Calculated properties

Formula & System & Theory & Mean hafnium-oxygen bond length to the surface before the kick [Å] & Mean hafnium-sulfur bond length to the surface before the kick [Å] & pre-kick Bader charge of the kicked Hf [e] & Average Bader charge on the bonded O neighbours prior to recoil [e] & Average Bader charge on the bonded S neighbours prior to recoil [e] \\
\hline
reconstructed bare monoclinic HfO2(001) with O then replaced by S at 2.8 per nm² & recoil ejection of Hf from the surface, kick along the outward normal to the Hf atom, which has 4 Hf-O and 2 Hf-S bonds to the surface and lies 1.16 Å below the highest atom, 1.06 nm² cell at 0 K & r2SCAN meta-GGA & 2.08 & 2.74 & 2.50 & -1.28 & -1.18 \\